Simulation summary

Al1 Ga1 Se3 Te1 Zn1 (space group P1, No. 1) by r2SCAN => lowest optical-branch frequency at the BZ center (negative for an imaginary mode) 74.38 cm-1, mean high-frequency relative permittivity 6.641, orientationally averaged refractive index in the long-wavelength limit 2.577
Al1 C2 K1 O6 (space group R-3, No. 148) by PET-OMat-S (machine-learned potential) => lowest optical-branch frequency at the BZ center (negative for an imaginary mode) 124.6 cm-1, orientation-averaged phonon thermal conductivity at 300 K 4.855 W/m·K, κL (⊥ c, 300 K) 6.376 W/m·K, c-axis phonon thermal conductivity κph at T = 300 K 1.812 W/m·K, κl,avg (300 K, no isotope scattering) 4.876 W/m·K
S1 Se1 Tl1 Y1 (space group P-6m2, No. 187), -2.4% [0001] uniaxial strain by HSE06 => lowest optical-branch frequency at the BZ center (negative for an imaginary mode) 34.59 cm-1
Hg1 O1 Te3 Zn3 (space group R3m, No. 160) by r2SCAN => lowest optical-branch frequency at the BZ center (negative for an imaginary mode) -181.0 cm-1